Simulation summary

Si(001)-2×1 with adsorbed H on all spectator sites, band of the Ge-H stretch of GeH bonded to Ge and two Si (one mode per cell) at the reacting site after the step SnH4(g) → SnH3* + H* (at the two atoms of one dimer (bare Ge and bare Ge)), 2.4 nm² cell
functional: DFT (PBEsol)
remark: not checked against measurements; the product may have lower forms; rough, from few k-points
sum of the two in-plane components of the infrared intensity per cell: 35 km/mol

hydroxylated α-cristobalite SiO2(101) (single silanols, 4.9 OH/nm²), band of the O-H stretch of hydrogen-bonded OH bonded to Si (one mode per cell) at the reacting site after the step O-H* + RuCp2 → O-Ru(C5H5)* + CpH, 1.6 nm² cell
functional: DFT (PBEsol)
remark: not checked against measurements; the product may have lower forms
per-cell infrared absorption intensity for light polarized normal to the surface: 30 km/mol

β-Si3N4(0001) functionalized with NH2 at 6.0/nm² and NH at 6.0/nm², band of the symmetric N-H stretch of NH2 bonded to Hf and Si (one mode per cell) at the reacting site after the step N-H* + Hf(NMe2)4 → N-Hf(NMe2)3* + HNMe2, 1.5 nm² cell
functional: DFT (PBEsol)
remark: not checked against measurements; the product may have lower forms
per-cell infrared absorption intensity for light polarized normal to the surface: 0.0 km/mol

hydroxyl-terminated monoclinic HfO2(-111) with 2.3 terminal and 2.3 bridged OH per nm², band of the bend of OH bonded to two Hf (mixed with the Hf-O stretch of OH bonded to two Hf; the 5th highest in wavenumber of 5 such; one mode per cell) at the reacting site after the step (O)2HfCl2* + H2O → (O)2HfCl(OH)* + HCl (earlier: HfCl4 binds at O-H and loses Cl as HCl, then the grafted group loses Cl as HCl to another O-H), 1.3 nm² cell
functional: rev-vdW-DF2
remark: not checked against measurements; the product may have lower forms
per-cell infrared absorption intensity for light polarized normal to the surface: 63 km/mol